## tetragonal (P42/nmc) HfO2 with Bi on 12.5% of the cation sites and compensating vacancies on 3.12% of the O sites, stress-free, one quasi-random Hf28Bi4O62 cell
r2SCAN meta-GGA results
remark: not checked against measurements; the tetragonal cell is distorted, and is tetragonal only on average
average ion-clamped dielectric constant ε_∞: 4.93

## ZrO2 in the tetragonal P42/nmc structure with Sc replacing 6.25% of the cations, charge-balanced by vacancies on 1.56% of the O sites, fully relaxed, single Zr30Sc2O63 SQS
DFT-LDA results
remark: not checked against measurements
average ion-clamped dielectric constant ε_∞: 5.55

## tetragonal polymorph of Hf0.5Zr0.5O2 (P42/nmc) with titanium replacing 6.25% of the host cations, in-plane lattice fixed to the polar phase's (111) plane at +3% biaxial strain, most stable orientation of this phase, one Hf15Zr15Ti2O64 special quasirandom structure
r2SCAN meta-GGA results
remark: not checked against measurements; the tetragonal cell is distorted, and is tetragonal only on average
average ion-clamped dielectric constant ε_∞: 4.86

## Al+V co-substituted HfO2 with the tetragonal P42/nmc structure (cation-site fractions: 6.25% Al, 6.25% V), fully relaxed, single Hf28Al2V2O64 SQS
HSE06 hybrid DFT results
remark: not checked against measurements; the tetragonal cell is distorted, and is tetragonal only on average
average ion-clamped dielectric constant ε_∞: 4.41

## HfO2:La (Pca2₁, 18.8% cation-site substitution, 4.69% of O sites vacant for charge balance), fully relaxed, single Hf26La6O61 SQS
r2SCAN meta-GGA results
remark: not checked against measurements; the polar phase is strongly distorted
average ion-clamped dielectric constant ε_∞: 4.60

## polar orthorhombic (Pca21) Hf0.5Zr0.5O2 with S on 6.25% of the anion sites, fully relaxed, single Hf16Zr16O60S4 SQS
DFT (PBEsol) results
remark: not checked against measurements
average ion-clamped dielectric constant ε_∞: 5.82

## tetragonal (P42/nmc) ZrO2 with Y on 12.5% of the cation sites and Nb on 12.5% of the cation sites, stress-free, one quasi-random Zr24Y4Nb4O64 cell
DFT-LDA results
remark: not checked against measurements
average ion-clamped dielectric constant ε_∞: 5.57

## magnesium and molybdenum co-doped ZrO2, monoclinic P21/c polymorph, 3.12% and 3.12% of cation sites respectively, fully relaxed, single Zr30MgMoO64 SQS
r2SCAN meta-GGA results
remark: not checked against measurements
average ion-clamped dielectric constant ε_∞: 4.93

## P42/nmc-phase HfO2 with 3.12% Y and 3.12% Gd cation substitution, compensated by vacancies on 1.56% of the O sites, fully relaxed, single Hf30YGdO63 SQS
HSE06 hybrid DFT results
remark: not checked against measurements; the tetragonal cell is distorted, and is tetragonal only on average
average ion-clamped dielectric constant ε_∞: 4.39

## P21/c ZrO2 co-doped with 6.25% La and 3.12% Ge on the cation sublattice, charge-compensated by vacancies on 1.56% of O sites, fully relaxed, single Zr29La2GeO63 SQS
DFT-LDA results
remark: not checked against measurements
average ion-clamped dielectric constant ε_∞: 5.21

## tetragonal P42/nmc ZrO2 with Ta substituting 6.25% of the cation sites and N substituting 3.12% of the anion sites, fully relaxed, single Zr30Ta2O62N2 SQS
r2SCAN meta-GGA results
remark: not checked against measurements
average ion-clamped dielectric constant ε_∞: 5.19

## Hf0.5Zr0.5O2:Yb (Pca2₁, 12.5% cation-site substitution, 3.12% of O sites vacant for charge balance), fully relaxed, single Hf14Zr14Yb4O62 SQS
HSE06 hybrid DFT results
remark: not checked against measurements
average ion-clamped dielectric constant ε_∞: 4.41